At the WC level, trigonal CdCu3S4 (space group #156) shows a N(E) within ~0.2 eV of EF of 0.660 states/eV per atom.

At the DFT (PBE) level, TiVCSn (space group P3m1) (on the lattice of GaVCSn) shows a N(E) within ~0.2 eV of EF of 0.907 states/eV per atom and an avg. Fermi velocity vF of 1.897 10⁵ m/s.

At the rSCAN level, monoclinic Ti2ZrMoC4 (space group #12) (-1.5% biaxial strain parallel to (001), zero out-of-plane strain) shows a N(E) within ~0.2 eV of EF of 0.320 states/eV per atom.

At the r2SCAN+rVV10 level, trigonal TaReS2Te2 (space group #156) shows a N(E) within ~0.2 eV of EF of 0.815 states/eV per atom.

At the rSCAN level, AuIn2Sn2 (space group I4/mmm) shows a N(E) within ~0.2 eV of EF of 0.400 states/eV per atom.

At the DFT-LDA level, tetragonal Hf2Rh (space group #140) shows a N(E) within ~0.2 eV of EF of 1.196 states/eV per atom.

According to optB88-vdW, hexagonal TiWTe4 (space group #187) (remark: doubtful: the k-mesh, or the interpolation on it, may be too coarse) has a N(E) within ~0.2 eV of EF of 0.320 states/eV per atom.

At the r2SCAN meta-GGA level, NaCl-type mercury telluride (0.5 GPa) shows a N(E) within ~0.2 eV of EF of 0.567 states/eV per atom, an avg. Fermi velocity vF of 7.923 10⁵ m/s and a H − H(P3221) of 95.26 meV atom⁻¹.

At the rev-vdW-DF2 level, tetragonal ditungsten nitride (W2N) (space group #141) (cell parameters taken from Ta2N) shows a N(E) within ~0.2 eV of EF of 0.635 states/eV per atom.

According to PBE+D3(BJ), Hf2ZrSe3Te3 (space group Cm) (-1% uniaxial strain along [010]) has a N(E) within ~0.2 eV of EF of 0.222 states/eV per atom, an E_strained − E_unstrained of 0.666 meV atom⁻¹ and a uniaxial stress (tension positive) of -0.765 GPa.

At the r2SCAN+rVV10 level, orthorhombic ScNbPb2F6 (space group #38) (remark: doubtful) shows a N(E) within ~0.2 eV of EF of 0.370 states/eV per atom.

At the optB88-vdW level, monoclinic SnWSe4 (space group #10) (2 GPa) shows a N(E) within ~0.2 eV of EF of 0.354 states/eV per atom.

According to DFT (PBEsol), rhombohedral Hf3Cr2N5 (space group #166) has a N(E) within ~0.2 eV of EF of 0.262 states/eV per atom, a spin polarization near the Fermi level of -31.68 % and a max. atomic spin moment ms of 1.946 μ_B.

According to DFT (PBEsol), A15 Zr3Au (+2% isotropic strain within the (110) plane) has a N(E) within ~0.2 eV of EF of 1.101 states/eV per atom.

At the DFT (PBE) level, rhombohedral NiRhCo2 (space group #166) shows a N(E) within ~0.2 eV of EF of 1.308 states/eV per atom, an avg. Fermi velocity vF of 2.942 10⁵ m/s, a spin polarization near the Fermi level of -51.41 % and a max. atomic spin moment ms of 1.810 μ_B.

At the DFT (PBEsol) level, trigonal TiVMoN3 (space group #156) (6 GPa) shows a N(E) within ~0.2 eV of EF of 0.509 states/eV per atom.

At the r2SCAN+rVV10 level, monoclinic Pd2Ni2SiGe3 (space group #6) (-3% biaxial strain parallel to (001), zero out-of-plane strain) shows a N(E) within ~0.2 eV of EF of 0.307 states/eV per atom.

At the DFT-LDA level, trigonal ScBP2 (space group #164) shows a N(E) within ~0.2 eV of EF of 0.474 states/eV per atom.

At the DFT (PBEsol) level, orthorhombic ZrVW (space group #74) shows a N(E) within ~0.2 eV of EF of 1.118 states/eV per atom.

At the DFT (PBEsol) level, a freestanding sheet of TaSnSe4 (uniaxially strained by +1.5% along a shortest lattice vector) shows a N(E) within ~0.2 eV of EF of 0.437 states/eV per atom, an E_strained − E_unstrained of 1.649 meV atom⁻¹ and a 2D uniaxial stress σ (positive in tension) of 0.765 N/m.

According to DFT (PBE), Mg2PbPBr3 (space group P4/mmm) has a N(E) within ~0.2 eV of EF of 0.120 states/eV per atom.

At the r2SCAN meta-GGA level, trigonal VTa2NbN4 (space group #156) shows a N(E) within ~0.2 eV of EF of 0.317 states/eV per atom.

According to MS2, trigonal GaAlCO (space group #156) (20 GPa) (remark: doubtful: the average over energy may be far from the value at the Fermi level itself, and can even change the other way) has a N(E) within ~0.2 eV of EF of 0.071 states/eV per atom.

At the WC level, cubic NiSc (space group #221) (+3% biaxial strain parallel to (001), zero out-of-plane strain) (remark: doubtful: the k-mesh, or the interpolation on it, may be too coarse) shows a N(E) within ~0.2 eV of EF of 0.701 states/eV per atom.